Calculated properties

BiCa4Te2Br (I4/mmm), (1 0 0) surface plane, 15.7 Å film | GAM (remark: doubtful: it includes the strain energy of another functional's geometry) | surface energy per unit area 0.24 J m-2
PtTmP (P-6m2), (11-20) surface plane, 4.1 Å film | DFT (PBEsol) | surface energy per unit area 1.46 J m-2
InCu2Lu2 (P4/mbm), (1 0 0) surface plane, 3.6 Å film | PET-OMat-S (machine-learned potential) | surface energy per unit area 1.17 J m-2
RhPt8Pd2 (C2/m), (001) surface, 11.9 Å film | hybrid DFT (HSE06) (remark: doubtful: it includes the strain energy of another functional's geometry) | surface energy per unit area 1.87 J m-2
Tb2O2Te (terbium oxide telluride) (I4/mmm), (1 0 1) surface plane, 3.7 Å film | DFT (PBEsol) | surface energy per unit area 0.80 J m-2
AlCsTe2 (C2/c), (1 0 0) surface plane, 11.1 Å film | DFT (PBEsol) | surface energy per unit area 0.17 J m-2
NiYGe2 (Cmcm), (1 0 0) surface plane, 4.0 Å film | DFT (PBEsol) | surface energy per unit area 1.35 J m-2
Ir2RuY4 (R-3m), (0001) surface plane, 15.5 Å film | BLYP (remark: doubtful: it includes the strain energy of another functional's geometry) | surface energy per unit area 0.76 J m-2
AuRbC2 (P4/mmm), (1 1 0) surface plane, 12.6 Å film | mBEEF (remark: doubtful: it includes the strain energy of another functional's geometry) | surface energy per unit area 0.16 J m-2
Ni3Ge2 (R-3m), (0001) surface plane, 6.1 Å film | DFT (r2SCAN) | surface energy per unit area 1.42 J m-2
ZrTiPd2 (P4/mmm), (110) surface, 6.5 Å film | HSEsol (remark: doubtful: it includes the strain energy of another functional's geometry) | surface energy per unit area 1.73 J m-2
Sn2PdLa (Cmcm), (1 0 0) surface plane, 4.5 Å film | DFT (PBEsol) | surface energy per unit area 0.96 J m-2
GaB2P2Sb (P3m1), (11-20) surface plane, 3.6 Å film | PET-MAD-S 1.6 (machine-learned potential) | surface energy per unit area 0.73 J m-2
Cu3Ag (R-3m), (11-20) surface plane, 5.3 Å film | DFT (r2SCAN) | surface energy per unit area 1.38 J m-2
C40 TiSi2 (P6222), (11-20) surface, 3.9 Å film | DFT (PBEsol) | surface energy per unit area 2.01 J m-2
FeSi-type chromium monogermanide, (0 0 1) surface plane, 9.4 Å film | DFT-LDA (remark: doubtful: it includes the strain energy of another functional's geometry) | surface energy per unit area 1.90 J m-2
NiTbSb2 (P4/nmm), (1 0 0) surface plane, 8.6 Å film | hybrid DFT (HSE06) (remark: doubtful: it includes the strain energy of another functional's geometry) | surface energy per unit area -0.08 J m-2
CoI2O6 (P21), (100) surface, 10.8 Å film | DFT (PBEsol) | surface energy per unit area 0.58 J m-2
Zr4IrPt (P4/mcc), (101) surface, 8.4 Å film | SG4 (remark: doubtful: it includes the strain energy of another functional's geometry) | surface energy per unit area 2.03 J m-2
GaCo3Sc2 (P6_3/mmc), (10-10) surface plane, 12.9 Å film | DFT (r2SCAN) | surface energy per unit area 1.91 J m-2
B1 plutonium antimonide, (0 0 1) surface plane, 6.2 Å film | HSEsol (remark: doubtful: it includes the strain energy of another functional's geometry) | surface energy per unit area 0.17 J m-2
Al3PdTa2 (P6_3/mmc), (10-10) surface plane, 13.4 Å film | r2SCAN+SOC (remark: doubtful: it includes the strain energy of another functional's geometry) | surface energy per unit area 2.27 J m-2
RbAgS3 (C2/c), (001) surface, 10.5 Å film | DFT-LDA (remark: doubtful: it includes the strain energy of another functional's geometry) | surface energy per unit area 0.24 J m-2
Cu2Ag2TeO6 (C2/m), (0 1 0) surface plane, 4.4 Å film | hybrid DFT (HSE06) (remark: not the ground state) | surface energy per unit area 0.80 J m-2